DFT results

rhombohedral NiSnF6 (R-3, rhombohedral) | SCAN+rVV10 | magnetic moment: 0.2 μB/atom
cubic HfAuCoZn (F-43m, cubic) | SCAN (remark: not the ground state) | magnetic moment: 0.5 μB/atom
Fe5In (P-3m1) | r2SCAN meta-GGA | magnetic moment: 2.2 μB/atom
orthorhombic MnOs2Al3 (Cmmm, orthorhombic) | HSE06 hybrid DFT | magnetic moment: 0.0 μB/atom